First-principles data

[DFT (r2SCAN)] CdHgSTe (I2_12_12_1), aluminum dopant on a mercury site (Al_{Hg}), 1 in 8: substitution energy E_sub = -0.94 eV
[r²SCAN+D3(BJ)-ATM] roquesite (copper indium disulfide), tantalum dopant on an indium site (Ta_{In}), 1 in 8: substitution energy E_sub = 1.02 eV
[r²SCAN+D3(BJ)] Hf2PdGe2 (P4/mbm), As substituting for Ge, 1 in 12: substitution energy E_sub = 0.04 eV
[DFT (LDA)] Pt7Cu (Fm-3m), indium dopant on a copper site (In_{Cu}), 1 in 4 (remark: doubtful: it includes the strain energy of another functional's geometry): substitution energy E_sub = -1.15 eV
[HSE06+D3(BJ)] WMoS2Te2 (P2_1/m), phosphorus dopant on a sulfur site (P_{S}) (next to 3 W), 1 in 8: substitution energy E_sub = 1.81 eV
[hybrid DFT (HSE06)] Mg2Zn6S5Se3 (P3m1), Hg substituting for Zn (site 3 of 6), 1 in 18 (remark: doubtful: it includes the strain energy of another functional's geometry): substitution energy E_sub = 1.32 eV
[PET-OMat-S (machine-learned potential)] Pt5AgSi (P4/mmm), arsenic dopant on a silicon site (As_{Si}), 1 in 4: substitution energy E_sub = 1.40 eV
[DFT (PBEsol)] triiron tetraoxide (Amm2), nickel dopant on an iron site (Ni_{Fe}) (site 1 of 2), 1 in 18 (remark: doubtful: it relaxed to a cell whose proportions differ from the given one's by over 8%): substitution energy E_sub = 0.93 eV
[r²SCAN+D3(BJ)+SOC] Al6Ge5 (R-3c), magnesium dopant on an aluminum site (Mg_{Al}), 1 in 24 (remark: doubtful: it includes the strain energy of another functional's geometry): substitution energy E_sub = 0.12 eV
[PET-OMAD-S (machine-learned potential)] La2Cu4Ga3Sn (C222), gold dopant on a gallium site (Au_{Ga}) (5-fold site), 1 in 9: substitution energy E_sub = 0.14 eV
[r²SCAN+D3(BJ)-ATM] Sn3PtS6Te2 (Cm), gallium dopant on a tin site (Ga_{Sn}) (next to 4 S and 2 Te), 1 in 12 (remark: doubtful: it includes the strain energy of another functional's geometry): substitution energy E_sub = 0.09 eV
[TM] Zr3GeO8 (Fmm2), bromine dopant on an oxygen site (Br_{O}) (4-fold site), 1 in 16 (remark: doubtful: it includes the strain energy of another functional's geometry): substitution energy E_sub = 6.37 eV
[SevenNet-l3i5 (machine-learned potential)] hexagonal hafnium diboride, molybdenum dopant on a hafnium site (Mo_{Hf}), 1 in 8: substitution energy E_sub = 1.80 eV
[DFT (PBEsol)] Li8N2Te (I4_1md), phosphorus dopant on a tellurium site (P_{Te}), 1 in 4: substitution energy E_sub = 1.96 eV
[DFT (PBEsol)] Pt2Al3 (P-3m1), sodium dopant on an aluminum site (Na_{Al}) (6-fold site), 1 in 18: substitution energy E_sub = 2.23 eV
[DFT (r2SCAN)] 9R-BaRuO3 (R-3m), Y substituting for Ba (site 2 of 2), 1 in 6: substitution energy E_sub = -0.47 eV
[DFT (r2SCAN)] Ba2Zn6Sn3 (P31m), cesium dopant on a barium site (Cs_{Ba}), 1 in 6: substitution energy E_sub = 1.90 eV
[hybrid DFT (HSE06)] RhPtGe (F-43m), nickel dopant on a rhodium site (Ni_{Rh}), 1 in 8: substitution energy E_sub = 0.69 eV
[DFT (r2SCAN)] GeS2 (Fdd2), Ti substituting for Ge (site 1 of 2), 1 in 12: substitution energy E_sub = -2.35 eV
[DFT (LDA)] WMo3S4Te4 (P-6m2), Br substituting for S (next to 3 Mo), 1 in 16 (remark: doubtful: it includes the strain energy of another functional's geometry): substitution energy E_sub = 1.02 eV
[r²SCAN+SOC] Ta3WCu4Al4 (Cm), Nb substituting for Ta (next to 7 Al, 5 Cu, 1 Ta and 3 W), 1 in 9 (remark: doubtful: it includes the strain energy of another functional's geometry): substitution energy E_sub = -0.06 eV
[rVV10] SnSb2Te4 (R-3m), rhenium dopant on an antimony site (Re_{Sb}), 1 in 8: substitution energy E_sub = 2.22 eV
[hybrid DFT (HSE06)] RaCdSbF (P4/nmm), tin dopant on an antimony site (Sn_{Sb}), 1 in 8: substitution energy E_sub = 1.15 eV
[DFT (PBEsol)] WPt2 (Immm), Pb substituting for W, 1 in 9: substitution energy E_sub = 2.30 eV
[r²SCAN+D3(BJ)-ATM+SOC] Hf3TiS2Se6 (P3m1), bismuth dopant on a selenium site (Bi_{Se}) (site 4 of 6), 1 in 18 (remark: doubtful: it includes the strain energy of another functional's geometry): substitution energy E_sub = 2.94 eV
[BLYP] LiIrBi2O6 (R3), germanium dopant on a bismuth site (Ge_{Bi}) (site 2 of 2), 1 in 6 (remark: doubtful: it includes the strain energy of another functional's geometry): substitution energy E_sub = 0.65 eV
[MS-PBEl] Sc2ZrN2 (R-3m), indium dopant on a scandium site (In_{Sc}), 1 in 14 (remark: doubtful: it includes the strain energy of another functional's geometry): substitution energy E_sub = 1.76 eV
[MACE-MPA-0+D3(BJ) (machine-learned potential)] LiCa2NSe (P4/mmm), oxygen dopant on a nitrogen site (O_{N}), 1 in 8: substitution energy E_sub = -3.33 eV
[DFT (LDA)] K6InTe4Cl (P6_3mc), iodine dopant on a tellurium site (I_{Te}) (4-fold site), 1 in 8 (remark: doubtful: it includes the strain energy of another functional's geometry): substitution energy E_sub = -0.07 eV
[hybrid DFT (HSE06)] Cu2ZnAsS4 (I-42m), phosphorus dopant on a sulfur site (P_{S}), 1 in 16 (remark: doubtful: the cells may differ in a second way, such as a distortion that only some of them made, so their differences needn't come from the stated change): substitution energy E_sub = 0.33 eV
[DFT (PBEsol)] TaMo7 (R-3m), tungsten dopant on a molybdenum site (W_{Mo}) (site 2 of 4), 1 in 28: substitution energy E_sub = 0.02 eV
[hybrid DFT (HSE06)] BaAg2Bi2 (P-1), Zn substituting for Ag (6-fold site), 1 in 12: substitution energy E_sub = -0.19 eV